Computed values

Q: What does r²SCAN give for an In atom (neighbours O at 2.13, 2.17, 2.20 and 2.32 Å; nearest metal Zn at 2.97 Å; 2.26 Å from the defect) with the most spin in its sphere at an O vacancy (charge +1; the missing O was bonded to 2 In, 1 Ga and 1 Zn; nearest metals Zn at 2.2 Å, In at 2.3 Å, In at 2.3 Å, Ga at 2.5 Å and Zn at 3.3 Å) in amorphous InGaZnO4 (remark: not checked against measurements; a learned potential made the glass; the structure isn't a minimum in HSE06; it may ionize in a larger cell; this method's Ga and In couplings were 30 to 70% too small in two measured radicals; the isotropic part lacks core polarization; this form is never the stable one in HSE06)?
A: The a_iso(¹¹⁵In) is 4638 MHz, the ¹¹⁵In hyperfine interaction along the principal axis of weakest coupling is 4562 MHz, the principal value of A(¹¹⁵In) with the second-largest magnitude is 4565 MHz and the largest-magnitude eigenvalue of the In-115 hyperfine matrix is 4787 MHz.